DFT results

formula & case & functional & remark & lg of the substrate-to-substrate uptake rate ratio, Ru(0001) divided by SiO$_2$, T = 250 °C & lg of the substrate-to-substrate uptake rate ratio, Ru(0001) divided by SiO$_2$, T = 400 °C & lg of the substrate-to-substrate uptake rate ratio, Ru(0001) divided by SiO$_2$, T = 550 °C \\
\hline
bare Ru(0001) versus amorphous SiO2 with 4.1 OH per nm² & initial uptake of TiBr4 with no inhibitor, precursor at 10 Pa & transition-state theory on r2SCAN+rVV10 (no better than guessing on published processes) & this method missed its lab check on sticking probabilities; first steps on ideal surfaces, not a film's selectivity; one patch of a glass that a learned potential made; the reference surface relaxed to a lower form; the slab has a lower form; this approach missed its lab check on selectivity; uptake on Ru(0001) may be too high; uptake on SiO2 is rough & 2.7 & 3.2 & 3.4 \\